Computed values

Formula & Space group & Method & Compression modulus [GPa] \\
\hline
Zn$_{2}$Ni$_{5}$Si & I4/mmm, no. 139 & r²SCAN & 195 \\